Formula & System & Theory & Remark & Clean-wall barrier for an equal wall area [eV] \\
\hline
V_O at the 180° (010) domain wall in orthorhombic Pca2_1 Hf$_{0.5}$Zr$_{0.5}$O$_2$ & Pbca-like wall with tetragonal mode reversed and polar layers in registry, layered cation order along c, q = +2, defect at (0.25, 0.25, 0.25) in the nonpolar parent cell, 4-fold coordinated O site, one defect per 53 Å² of wall, wall motion with O passing through the cation plane & HSE06 on r2SCAN+rVV10 geometries & not checked against measurements & 0.849 \\
180° domain wall on (10$\bar{1}$0) in wurtzite-type AlN containing a N vacancy & zigzag IDB*, -2% biaxial strain perpendicular to c, q = +1, 92 Å² of wall per defect, moving wall constrained to stay flat & r2SCAN+rVV10 & not checked against measurements & 3.814 \\
La dopant on the Zr site at the 180° (100) domain wall in orthorhombic Pca2_1 ZrO$_2$ & with the tetragonal pattern reversed and the polar layers in register, charge -1, defect at (0, 0, 0) of the non-polar parent's cell, one defect per 51 Å² of wall, wall moving with oxygen crossing the cation plane & HSE06 on r2SCAN+rVV10 geometries & not checked against measurements & 0.079 \\
O–H⁺ bonded proton at the (010)-plane 180° domain wall in Pca2₁ orthorhombic Hf$_{0.5}$Zr$_{0.5}$O$_2$ & unreversed tetragonal mode, in-register polar layers, c-layered cations, q = +1, O site (CN = 4) at nonpolar parent position (0.25, 0.25, 0.25), A$_{DW}$ = 53 Å² per defect, DW motion via intra-tetrahedral O displacement & r2SCAN on r2SCAN+rVV10 geometries & not checked against measurements & 0.158 \\